Calculated properties

r2SCAN meta-GGA predicts that cleavage along a (111) plane decorated with H interstitials in Ir (No. 225) (5.21 H per nm² or 1 per 3 primitive cells of the plane, neutral cell, cut between atomic planes 2.22 Å apart, with H in the crystal before cleaving) has a H Bader charge of -0.01 e, a closest H-Ir contact of 1.956 angstrom and a length increase ΔL perpendicular to the sheet of 0.07 angstrom. r2SCAN+rVV10 + harmonic transition-state theory on rescaled r2SCAN geometries and vibrations predicts that O interstitial migration in Re (No. 194) (in the fastest direction, along [001], under 1 bar of O2, as if the solution stayed dilute and no compound formed) (remark: the same calculation in r2SCAN missed its lab check on diffusivities; reaching this path from the most stable site may cost more) has a common logarithm of the permeability coefficient in atoms per metre per second at 100 °C of 1.1, a common logarithm of the permeability coefficient in atoms per metre per second at 400 °C of 8.4 and a common logarithm of the permeability coefficient in atoms per metre per second at 800 °C of 11.9. DFT (PBEsol) predicts that P21/c-phase Hf0.5Zr0.5O2 doped with magnesium (3.12% of cations), with oxygen vacancies on 1.56% of oxygen sites for charge compensation and on another 1.56% without compensation (stress-free, one quasi-random Zr16Hf15MgO62 cell) (remark: not checked against measurements) has a short lattice constant of the pseudocubic cell of 5.114 angstrom, an intermediate axis length of the pseudocubic unit cell of 5.182 angstrom and a longest edge of the pseudocubic cell of 5.278 angstrom. r2SCAN+rVV10//rev-vdW-DF2 predicts that the reaction Ni(EtCp)2(g) + 2 SiH3N(CH3)2(g) → NiSi2(s) + 2 cyclo[C(CHCH3)CHCHCHCH](g) + 2/7 cyclo[C(CCH2)CHCHCHCH](g) + 2 HCN(g) + 57/7 H2(g) (remark: this method missed its lab check, putting depositions too far uphill) has a reaction energy without zero-point or thermal corrections of 7.35 eV, a Δ_rG at 200 °C, p_i = 1 bar for every gas of 0.17 eV, a Δ_rG at 300 °C, p_i = 1 bar for every gas of -1.03 eV and a Δ_rG at 400 °C, p_i = 1 bar for every gas of -2.25 eV. HSE06 on r2SCAN geometries gives a Zn atom (bonded to 3 O; 3.78 Å from the defect) at an O vacancy (charge 0; the missing O was bonded to 1 Ga and 2 Zn; nearest metals Ga at 1.4 Å, Zn at 1.5 Å, Zn at 2.1 Å, Zn at 3.1 Å and In at 3.5 Å) in non-crystalline In–Ga–Zn oxide with [In]:[Ga]:[Zn] = 2:1:3 (remark: such values missed their lab check; a learned potential made the glass) a C_Q (e²qQ/h) of ⁶⁷Zn of 52.2 MHz. DD-PBE0 on HSE06 geometries gives a N-for-O substitution paired with an O vacancy (N_O–V_O) in MgO (charge 0, spin 1/2, about C2v symmetry, nucleus: O with 6 Mg at 2.09 to 2.13 Å, 2.09 Å from the atom with the most spin, mean of 4 alike) a Fermi contact hyperfine coupling a_iso of ¹⁷O of -16.3 MHz, an axial component of the ¹⁷O hyperfine tensor, (A∥ − A_iso)/2 of -3.06 MHz, a C_Q(¹⁷O) of -0.54 MHz and an atomic spin population (Voronoi partitioning) of 0.020 electrons. HSE06 on r2SCAN geometries gives an In atom (with a share of the trapped electrons; neighbours O at 2.18, 2.23, 2.25, 2.26 and 2.34 Å; nearest metal In at 2.78 Å; 1.97 Å from the defect) at an O vacancy with one H 2.3 Å away (charge -1; as H on metal; the missing O was bonded to 3 In; the metals nearest to the vacant site are In at 1.3 Å, In at 2.0 Å, In at 2.5 Å, In at 3.7 Å and In at 3.8 Å) in amorphous In-Ga-O with In:Ga = 3:1 (remark: such values missed their lab check, which had only other elements; a learned potential made the glass; the structure isn't a minimum in HSE06; it may ionize in a larger cell; metals trap two of the electrons, and in HSE06 such forms are almost never as stable as charge +1) a C_Q (e²qQ/h) of ¹¹⁵In of -193 MHz and a quadrupolar asymmetry parameter η_Q of 0.79. HSE06 on r2SCAN geometries predicts that an O atom (bonded to 3 In and 1 Zn; 2.86 Å from the defect) at an O vacancy holding one H (charge -1; as H on metal; the missing O was bonded to 3 In and 1 Zn; nearest metals In at 1.9 Å, In at 2.1 Å, In at 2.6 Å, Zn at 2.7 Å and In at 2.9 Å) in amorphous In-Zn-O with In:Zn = 2:1 (remark: such values missed their lab check; a learned potential made the glass; it may ionize in a larger cell; metals trap two of the electrons, and in HSE06 such forms are almost never as stable as charge +1) has a ¹⁷O NMR quadrupolar coupling parameter C_Q of -1.31 MHz. r2SCAN meta-GGA gives Zn at the Σ3 symmetric tilt boundary with (112) boundary plane and [1-10] tilt axis in fcc Rh (one solute atom per 0.71 nm²) (remark: not checked against measurements) a free surface segregation energy E_seg (bulk Rh substitutional reference, most stable site on either fracture surface, exothermic negative) of -0.75 eV. r2SCAN molecular dynamics predicts that the recoil ejection of Al from the surface of surface obtained by adding 8.9 O atoms per nm² to bare Al(110) (kick along the outward normal to the Al atom, which has 2 Al-Al and 4 Al-O bonds to the surface and lies 0.49 Å below the highest atom, 0.90 nm² cell at 0 K, one trajectory after a recoil of 15.51 eV) has an increase in potential energy at t = 46.45 fs of 9.32 eV, an increase in potential energy at t = 55.45 fs of 9.76 eV, an increase in potential energy at t = 67.5 fs of 10.24 eV, an increase in potential energy at t = 80.78 fs of 10.13 eV and an increase in potential energy at t = 92.54 fs of 10.63 eV. r2SCAN meta-GGA gives a Zn atom (bonded to 4 O; 3.26 Å from the defect) at an O vacancy (charge 0; the missing O was bonded to 2 Ga and 1 Zn; nearest metals Ga at 1.5 Å, Ga at 1.6 Å, Zn at 2.3 Å, Zn at 3.3 Å and Ga at 3.6 Å) in amorphous Ga-Zn-O with Ga:Zn = 1:1 (remark: such values missed their lab check; a learned potential made the glass) a C_Q (e²qQ/h) of ⁶⁷Zn of 18.1 MHz and a quadrupolar asymmetry parameter η_Q of 0.14. optB86b-vdW gives WS2 (5 layers, AbA CaC AbA CaC AcA) (sites lettered from the bottom, anions in capitals) (remark: not checked against measurements; this method probably binds layers somewhat too strongly) an interlayer binding energy E_b per interface of 25.18 meV/Å^2. HISS predicts that H at an interstitial site in amorphous In-Ga-Zn oxide (In:Ga:Zn = 1:2:1 at. ratio) (32 sampled sites that can trap electrons, Fermi level at the conduction band minimum) (remark: a learned potential made the glass) has a proportion of sites with equilibrium charge state -1 of 16 %. DFT (PBEsol) predicts that a single W atom adsorbed at an A-type, square-microfaceted step of Mg(0001) (remark: the same calculation in r2SCAN+rVV10 missed its lab check on metal adatoms; the adatom is metastable, as it's lower once it enters or rearranges the surface) has an adatom adsorption energy at the lower step edge, referenced to the isolated atom (negative if bound) of -3.925 eV. ωB97X-D3(BJ) gives the transition state of the gas-phase protolysis TaCp(CO)4 + HCOOH → Ta(HCOO)(CO)4 + CpH (singlet path) a distance between the Ta and C atoms of the bond being broken of 2.49 angstrom, a Mayer bond order of the breaking Ta–C bond of 0.99, a distance between the H and O atoms of the bond being broken of 1.27 angstrom, a Mayer bond order of the breaking H–O bond of 0.42, a Ta···O separation in the nascent bond of 2.23 angstrom and a Ta–O Mayer bond order (forming bond) of 0.39. r2SCAN ΔSCF on r2SCAN+rVV10 geometries predicts that a C atom (in CH3Cl2Si; bonded to 3 H and Si) of reacted SiMeCl3 (split into CH3Cl2Si (on Si and Ti) and Cl (on Ti)) on clean C54-TiSi2(001) (coverage 0.64 per nm²) (remark: not checked against measurements; the thin slab distorts; the surface is metastable, as it has a lower form; other products may be lower; a charge-transfer final state, so the main line may lie higher) has a core-level C 1s binding-energy shift (relative to C bonded to 3 H and Si in gaseous SiMeCl3, after adding the adsorbate-free surface's work function) of -2.33 eV and a final-state (screening) part of the C 1s shift (relative to C bonded to 3 H and Si in gaseous SiMeCl3, after adding the adsorbate-free surface's work function) of -2.01 eV. r2SCAN+rVV10 gives wz-GaN with a cation-site Gd concentration of 33.3% ((0001) film at +3% biaxial strain, one quasi-random Ga32Gd16N48 cell, uniform polarization reversal through the layered hexagonal structure) a P_s = ΔP/2 along the c axis of 93.0 μC/cm2, a mean displacement of the anion sublattice relative to the cation sublattice of 1.027 angstrom and a Z* of an anion averaged over its travel of -3.13 e. rev-vdW-DF2 predicts that a bilayer of PtSSe (S-Pt-Se from the bottom) in AbC CaB stacking (sites lettered from the bottom, anions in capitals) (remark: not checked against measurements) has an electrostatic potential step Δφ across the slab (vacuum above minus below) of 1287.1 mV. HSE06 hybrid DFT predicts that a Ti-for-B substitution (Ti_B) in cubic BN (charge 0, spin 1/2, about D2d symmetry, nucleus: Ti with 4 N at 1.85 Å, part of the defect and with the most spin) has an atomic spin population (Voronoi partitioning) of 0.846 electrons, an integrated s spin density inside the atomic PAW sphere of 0.008 electrons, a p-projected spin magnetization within the atom's PAW sphere of 0.004 electrons and an atomic d spin population ρ_d (PAW sphere) of 0.846 electrons. LAK on r2SCAN geometries gives an O atom (bonded to 3 Ga; 3.11 Å from the defect) at an O vacancy (charge 0; the missing O was bonded to 3 Ga; nearest metals Ga at 1.5 Å, Ga at 1.6 Å, Ga at 2.2 Å, Ga at 3.1 Å and Zn at 3.5 Å) in amorphous Ga-Zn-O with Ga:Zn = 5:1 (remark: such values missed their lab check; a learned potential made the glass) a ¹⁷O NMR quadrupolar coupling parameter C_Q of 2.26 MHz. PBEsol ΔSCF on r2SCAN geometries gives an O-for-As substitution paired with an O-for-As substitution (O_As–O_As) in AlAs (charge +2, atom: O with 3 Al at 1.89 to 1.93 Å, part of the defect) (remark: such values missed their lab check; one k-point can split like atoms by about 0.3 eV) an O 1s BE shift referenced to the oxygen-on-arsenic defect with charge +1 of 0.25 eV. HSE06 hybrid DFT gives oxygen vacancy (V_O) in the vicinity of the GeO2/Ge(001) interface (2.7 Å into the amorphous GeO2 from interface 1, at a site bonded to 2 Ge, Fermi level at the VBM of Ge, against O2 molecules) (remark: one site in one model; includes a wider rearrangement of the stack; the carrier is trapped on other atoms nearby; its rebonding leaves an atom further out short of a bond; a charge may be bound only by the small cell; not checked against measurements) an E^f (q = -1) of 4.53 eV. r2SCAN+rVV10//rev-vdW-DF2 gives the Al(C2H5)3* → Al(C2H5)2* + C2H5* step on a mixed Al/Ir-terminated IrAl(110) slab carrying 6.8 co-adsorbed Cl per nm² (1.02 nm² cell) (remark: the same calculation in rev-vdW-DF2 missed its lab check on clean surfaces' barriers; any barrier to entering the layer is left out; the saddle is mainly another motion than the bond's breaking) an apparent activation energy relative to the gas-phase reactant of -1.04 eV. G0W0@ωB97X-D3(BJ)//ωB97X-D3(BJ) gives gaseous Si(iPr)4 (name: tetraisopropylsilane) (remark: not checked against measurements) an electron binding energy of occupied level 16, numbered downward from the highest with degenerate levels taken together of 22.1 eV, an electron binding energy of occupied level 17, numbered downward from the highest with degenerate levels taken together of 24.4 eV and an electron binding energy of occupied level 18, numbered downward from the highest with degenerate levels taken together of 24.9 eV.